DFT results

| compound | space group | method | density [g/cm³] | mean distance to the nearest neighbour [Å] | lattice constant a [Å] | mean distance from Bi to its 8 nearest neighbours [Å] | mean distance from Sb to its 8 nearest neighbours [Å] |
|---|---|---|---|---|---|---|---|
| K4Ba4Hg4BiSb3 | P-43m | HSE06 | 5.897 | 3.613 | 8.370 | 3.644 | 3.618 |